First-principles data

triclinic Mo2S4Te6W3 (space group P1)
functional: r2SCAN, of the electrons alone, at long wavelengths
birefringence: 1.596
refractive index: 3.475

rhombohedral LiMgNbO6Ti (space group R3)
functional: r2SCANh, of the electrons alone, at long wavelengths
birefringence: 0.304
refractive index: 2.026

triclinic O11V2W2 (space group P-1)
functional: r2SCAN+U, of the electrons alone, at long wavelengths
birefringence: 0.458
refractive index: 2.334

monoclinic O8SnTi3 (space group P2/m)
functional: B3LYP, of the electrons alone, at long wavelengths
birefringence: 0.500
refractive index: 2.156

orthorhombic CaN5OTa3 (space group Cmcm)
functional: HSE06, of the electrons alone, at long wavelengths
birefringence: 0.570
refractive index: 2.822

chalcopyrite As2CdSi
functional: HSEsol, of the electrons alone, at long wavelengths
birefringence: 0.017
refractive index: 3.268

InSb3S6 (space group P21/m)
functional: r2SCAN, of the electrons alone, at long wavelengths
birefringence: 0.611
refractive index: 3.046

orthorhombic C5Si2 (space group Pna2_1)
functional: r2SCAN, of the electrons alone, at long wavelengths
birefringence: 0.289
refractive index: 2.637

orthorhombic C2N4SrZn (space group Ccce)
functional: r2SCANh, of the electrons alone, at long wavelengths
birefringence: 0.458
refractive index: 1.901

hexagonal AlBO3 (space group P6_322)
functional: r2SCAN, of the electrons alone, at long wavelengths
birefringence: 0.031
refractive index: 1.760

trigonal Cs3F2O6ScSi2 (space group P-3m1)
functional: r2SCAN, of the electrons alone, at long wavelengths
birefringence: 0.080
refractive index: 1.693

triclinic O5ThW (space group P-1)
functional: r2SCANh, of the electrons alone, at long wavelengths
birefringence: 0.180
refractive index: 2.133